According to RPBE, TiGeO4 (100) (#65) (6.4 Å film) (remark: doubtful: it includes the strain energy of another functional's geometry) has a surface energy per unit area of 0.08 J/m².
According to rev-vdW-DF2, the W_Te^{0} defect (site 2 of 4) in MoW3Se4Te4 (#156) (36-atom cell) has a mean outward displacement of first-shell atoms from the defect site of -0.181 Å and a maximum host-atom displacement of 0.184 Å.
According to WC, Ga2NAs (P-4m2) has a calculated ε(lowest unoccupied) − ε(highest occupied) of 0.000 eV.
At the revPBE level, the (001) face of high-temperature clinoenstatite (magnesium metasilicate) (5.0 Å film) shows an electron affinity of 2.39 eV.
At the DFT-PBEsol level, a (100) film of Fe4Co (about 11 Å thick ({211} on the underlying cubic axes), with Mn for the outermost Fe) shows a net magnetization of 2.51 Bohr magnetons per atom.
At the r2SCAN+D3(BJ) level, Zr2HfSi3N8 (#6) shows a one-third of the trace of the high-frequency dielectric tensor of 5.728 and a n_avg (long-wavelength limit, mean over directions) of 2.393.
At the DFT-PBEsol level, the (100) surface of ScCo2Si2 (I4/mmm) (7.5 Å film) shows a mean distance to the closest neighbouring atom of 2.335 Å, a z_max − z_min of the slab's atomic positions of 5.883 Å and a minimum distance between any two atoms of 2.201 Å.
At the PW91 level, Sn2Si5Ge (P3m1) (remark: doubtful: it includes the strain energy of another functional's geometry) shows a ΔHf of 0.14 eV/atom.
According to rev-vdW-DF2, a free-standing 2D crystal of MoSSe (#8) (1 layer) (remark: doubtful) has an IP of 5.62 eV.
At the DFT-r2SCAN level, the Vac_H^{0} defect in γ-magnesium hydride (#60) (24-atom cell) shows a calculated maximum gap around the Fermi energy of 1.973 eV and a calculated ε(lowest unoccupied) − ε(highest occupied) of 0.784 eV.
At the DFT (LDA) level, the S_Ge^{0} defect (site 2 of 3) in SnGe3SSe3 (#6) (32-atom cell, from the pure elements) (remark: doubtful: it includes the strain energy of another functional's geometry) shows an E_form of 1.37 eV.
At the DFT-r2SCAN level, the Sn_Si defect (site 2 of 2) in TaTi3Si4 (tantalum titanium silicide) (#47) (25% Sn) shows a DOS within ~0.4 eV of EF of 0.555 states/eV per atom.
According to PBE+D3(BJ), a free-standing 2D crystal of LaScTe3 (lanthanum scandium telluride) (#156) (1 layer) (remark: doubtful) has an electron affinity of 4.16 eV.
At the MACE-MPA-0 (machine-learned potential) level, the Ni_Mn defect in MnTe (manganese telluride) (#194) (1 in 18) shows a ΔE_sub of 0.16 eV.
According to DFT-PBE, a slab model of the (001) surface of LiBr (lithium bromide) (about 14 Å thick, with Ag for the outermost Li) has an IP of 4.90 eV.
According to SevenNet-l3i5 (machine-learned potential), Ca3GaAl2Sb (calcium gallium aluminum antimonide) (#44) has a ΔHf of -0.49 eV/atom.
According to EAM (force field), TaWMo2 (Fm-3m) has a lowest ω_opt(Γ) (< 0 if imaginary) of 160.3 cm^-1.
According to DFT-r2SCAN, the (010) face of Co-Pd-Ni compound CoPd2Ni3 (#38) (3.7 Å film) has a DOS within ~0.2 eV of EF of 0.952 states/eV per atom, a degree of spin polarisation around EF of -65.38 % and a largest local spin magnetic moment μ_spin of 2.193 Bohr magnetons.
According to LAK, the N_C defect in ordered Si1.5Ge0.5C (#119) (25% N) has a DOS within ~0.4 eV of EF of 0.149 states/eV per atom.
According to DFT-PBEsol, Ge3C (11-20) (#156) (7.2 Å film) has a surface energy per unit area of 0.48 J/m².
At the r2SCAN+SOC level, the Hf_Zr^{0} defect in ZrHf2CN2 (#156) (24-atom cell, from the pure elements) (remark: doubtful: it includes the strain energy of another functional's geometry) shows an E_form of 0.03 eV.
According to WC, the (110) surface of In2NP (Pmc21) (13.3 Å film) has an IP of 5.08 eV.
According to WC, the (100) face of Ba2CdAs2 (barium cadmium arsenide) (#36) (9.1 Å film) (remark: doubtful: it includes the strain energy of another functional's geometry) has a surface energy per unit area of 0.79 J/m².
At the r2SCAN+D4 level, a neutral As vacancy (site 4 of 4) in Ga3AlAs4 (P1) (under +1% of biaxial strain in the (001) plane ({311} on the underlying cubic axes), 32-atom cell) shows a calculated maximum gap around the Fermi energy of 0.645 eV and a calculated ε(lowest unoccupied) − ε(highest occupied) of 0.000 eV. In the lab, Ga0.75Al0.25As (alloy, F-43m) shows a band gap of 1.81 eV (film, 300 K, direct, reflectivity).